LAK on r2SCAN geometries gives an O atom (bonded to 1 In and 2 Ga; 3.25 Å from the defect) (the lower in coupling of 2 such) at an O vacancy (charge +2; the missing O was bonded to 2 In and 1 Ga; nearest metals Ga at 2.0 Å, In at 2.0 Å, In at 2.9 Å, In at 3.4 Å and Ga at 3.5 Å) in amorphous In-Ga-Zn-O (In:Ga:Zn = 1:2:1) (remark: such values missed their lab check; a learned potential made the glass; includes a lasting rearrangement of the glass) a quadrupole coupling C_Q of ¹⁷O of 5.41 MHz.
HSE06 on r2SCAN geometries predicts that an O atom (bonded to 2 In, 1 Ga and 1 Zn; 2.80 Å from the defect) at interstitial H (charge -1; as H on metal; nearest metals Zn at 1.6 Å, Ga at 2.0 Å, Zn at 2.2 Å, Zn at 2.8 Å and Ga at 2.9 Å) in non-crystalline InGaZnO4 formed by cooling at 3 kelvin per picosecond (remark: such values missed their lab check; a learned potential made the glass; usually not the lowest form at this charge) has a quadrupole coupling C_Q of ¹⁷O of -2.44 MHz.
HSE06 on r2SCAN geometries gives an O atom (bonded to 1 In and 3 Zn at 1.90 to 2.46 Å) in amorphous In-Ga-Zn-O (In:Ga:Zn = 1:1:4) (defect-free quenched configuration #1) (remark: such values missed their lab check; a learned potential made the glass) a quadrupole coupling C_Q of ¹⁷O of 2.49 MHz.
LAK on r2SCAN geometries gives an O atom (bonded to 2 In, 1 Ga and 1 Zn; to 1 In, 1 Ga and 1 Zn without the defect; 2.64 Å from the defect) at interstitial H (charge -1; as H on metal; nearest metals Ga at 1.6 Å, In at 2.2 Å, Zn at 3.2 Å, Zn at 3.3 Å and Zn at 3.3 Å) in amorphous In-Ga-Zn-O (In:Ga:Zn = 3:1:2) (remark: such values missed their lab check; a learned potential made the glass; usually not the lowest form at this charge) a quadrupole coupling C_Q of ¹⁷O of 1.42 MHz.